formula	system	method	remark	core-level Ti 2p3/2 binding energy (from the vacuum level of the adsorbate-free surface, calibrated to one measured line) [eV]
pristine anatase TiO2(101)	surface Ti atom (bonded to 5 O, and to O of the adsorbate; 0.8 Å below the adsorbate-free surface's top heavy atom) beside intact adsorbed CoCp(CO)2, adsorption density 0.86 nm⁻²	PBEsol ΔSCF on r²SCAN+rVV10 geometries	its lab check passed, but had no case like this; its calibration, in a metal, may not carry over; less sure, as electrons probably drifted into a level that the hole pulls down; less sure for a transition metal in a compound	462.95